Calculated properties

binary-encounter-Bethe (BEB) theory on Hartree-Fock orbitals with an ωB97M-V threshold predicts that gaseous H3PO3 (name: phosphonic acid) (remark: this method missed its lab check) has a maximum total electron-impact ionization cross section of 7.62 Å².
PBEsol on r2SCAN+rVV10 geometries gives a shorted capacitor of wurtzite Al0.67Sc0.33N (0001) between Ti-ended TiN(111) electrodes (8 cation planes thick, ordered alloy with zigzag chains of the rarer cation, rock-salt TiN strained to fit the film, abrupt single-domain model, with W in place of the metal of the electrode's first plane at its top interface, at the top electrode) (remark: the same calculation in r2SCAN+rVV10 missed its lab check; the electrode is strained by up to 5.6%; an electrode reconstructed; includes any change in the interface's bonding) a Φn(P away from electrode) − Φn(P toward electrode) of -0.64 eV.
PBEsol ΔSCF on r2SCAN+rVV10 geometries predicts that an O atom (bonded to C, and to Pt of the surface) of intact adsorbed HCOOH on clean Pt(111) (surface concentration Γ = 0.94 nm⁻²) has an O 1s binding energy (referenced to the Fermi level, calibrated to one measured line) of 531.95 eV.
rev-vdW-DF2 gives Ni(CH₂CHCH₂)(CH₂CHCH)(ads) on Ni₂Al₃(101̄1) with Al termination a minimum adsorbate–surface Ni–Al distance of 2.36 Å, a minimum adsorbate–surface C–Al distance of 2.06 Å, a d_max(Ni-C) within the adsorbate of 2.16 Å and a maximum C-C bond length within the adsorbate of 1.53 Å.
rev-vdW-DF2 gives the band of the N-C stretch of CH3 bonded to N (one mode per cell) at the reacting site after the step NMe2* → NMe* + CH3* (earlier: NMe2 is adsorbed alone) on clean Ru(0001) (cell area 1.0 nm²) (remark: the product may have lower forms) a ⟨d⟩ of the stretching bonds of 1.460 Å.
PBE0-D3(BJ)//ωB97X-D3(BJ) gives the gas-phase protolysis Ir(acac)(CO)2 + (CH3)2NNH2 → Ir(CH3N(CH3)NH)(CO)2 + Hacac (Hacac: acetylacetone (enol), acac: acetylacetonate) (remark: the same calculation in ωB97M-V missed its lab check on activation energies; the saddle lies below the separated products) a ΔH‡(298 K) relative to separated reactants on the singlet surface of 57.1 kJ mol⁻¹.
PBEsol ΔSCF on r2SCAN+rVV10 geometries gives a C atom (bonded to O and 2 C) of intact adsorbed acetylacetone (enol) on adsorbate-free In₂O₃(111) in the bixbyite structure (surface concentration Γ = 0.56 nm⁻²) (remark: at best metastable, as a reacted form is lower) a C 1s binding energy (referenced to the vacuum level of the adsorbate-free surface, calibrated to one measured line) of 291.08 eV.
r2SCAN ΔSCF on HSE06 geometries gives a Si atom (bonded to 2 Si at 2.33 to 2.36 Å and 2 Ge at 2.39 to 2.43 Å; 3.9 Å from the defect's centre; 4.9 Å into the Si0.5Ge0.5 from the interface) at a Si vacancy (charge -1; spin moment 1 μB; 7.7 Å into the Si0.5Ge0.5 from the interface) in a stack of Si₀.₅Ge₀.₅ grown pseudomorphically on Si(001) (remark: atoms' shifts narrowly missed their lab check; one small model of the interface; the mean of any spin-split line; the frozen core made Si's shifts 12% too large in test molecules) a Si 2p XPS peak shift towards higher binding energy from the mean peak position inside defect-free Si₀.₅Ge₀.₅ of -0.38 eV.
HSE06 on r2SCAN geometries gives a Ga atom (bonded to 4 O at 1.83 to 1.88 Å) (the higher in coupling of 2 such) in In-Ga-Zn oxide (amorphous, 2:3:1 metal atomic ratio) (pristine, quenched model 8) (remark: such values missed their lab check; a learned potential made the glass) a C_Q(⁷¹Ga) of 21.1 MHz.
r2SCAN+rVV10 gives the reaction O-Ni(acac)* + H2 → O-NiH* + Hacac (co-reactant's ligand exchange; following O-H* + Ni(acac)2 → O-Ni(acac)* + Hacac; the grafted Ni is bonded to one O and one OH of the surface) on α-cristobalite SiO₂(101) surface with a single-silanol density of 4.9 nm⁻² (1.63 nm² surface cell) (remark: not checked against measurements) an adsorption energy before reaction (negative if bound) of -0.09 eV, a reaction energy ΔE, separated reactants → separated products of 2.14 eV, a ΔE_rxn from the separated reactants to the separated products, at the most favourable site found of 1.98 eV, a ΔE_rxn from the separated reactants to the adsorbed products, prior to desorption of 1.07 eV and an E_des of the gaseous product of 1.07 eV.
LAK on r2SCAN geometries predicts that a Zn atom (bonded to 4 O; 3.97 Å from the defect) at an O vacancy (charge +2; the missing O was bonded to 1 In, 1 Ga and 1 Zn; nearest metals Zn at 2.7 Å, Zn at 2.7 Å, Ga at 2.8 Å, In at 3.1 Å and Ga at 3.6 Å) in In-Ga-Zn oxide (amorphous, 2:1:2 metal atomic ratio) (remark: such values missed their lab check; a learned potential made the glass; includes a lasting rearrangement of the glass) has a ⁶⁷Zn quadrupole coupling constant (C_Q) of -13.8 MHz.
RPBE on r2SCAN geometries predicts that aluminum diffusion by exchange with a vacancy in NiSi₂ in #225 (on the Si sublattice, in a pair with one Si vacancy) (remark: not checked against measurements) has a vacancy–solute binding energy, positive for attraction of -0.08 eV.
r2SCAN+rVV10//rev-vdW-DF2 predicts that the reaction Si₂H₆* → SiH₃SiH₂* + H* on Si-terminated IrSi(011) (axes b < a < c) precovered with 5.1 F per nm² (surface cell area 1.57 nm²) (remark: the same calculation in rev-vdW-DF2 missed its lab check on clean surfaces' barriers; an adsorbed state may be short-lived; it may split as it lands) has a barrier height from the adsorbed reactant to the transition state of 0.08 eV.
rev-vdW-DF2 on r2SCAN+rVV10 geometries predicts that the reaction Sn-O + HBr → Sn-Br + H-O of one molecule with one Sn-O bond in vitreous SnO₂ (local geometry of one bond selected for a low transition state: length 2.04 Å, Sn–O–Sn angles involving it 100° and 121°, 6 O nearest neighbours at the attacked Sn, 3 Sn at the leaving O) (remark: the same calculation in r2SCAN+rVV10 missed its lab check on reaction energies; a learned potential made the glass; other bonds change too; the search is unsure in glasses with a metal; the molecule splits at another bond first; the attacked bond doesn't fully break) has an overall reaction energy from the free gas molecule and guest-free glass to the product (negative if downhill) of 0.58 eV.
LAK on r2SCAN geometries predicts that a Ga atom (bonded to 4 O; 3.54 Å from the defect) at interstitial H (charge -1; as H on metal; nearest metals In at 1.8 Å, In at 2.0 Å, Ga at 2.7 Å, Ga at 2.9 Å and Ga at 3.0 Å) in amorphous In-Ga oxide (In:Ga = 1:2) (remark: such values missed their lab check; a learned potential made the glass; usually not the lowest form at this charge) has a C_Q(⁷¹Ga) of 25.7 MHz.
RPBE//rev-vdW-DF2 gives CH₃CHCH₂NCH₃(ads) → CH₃CHCHNCH₃(ads) + H(ads) on Al/Cu-terminated θ-CuAl₂(101) (remark: not checked against measurements; the surface itself rearranges) a ΔE of reaction with adsorbates at infinite separation of 0.03 eV.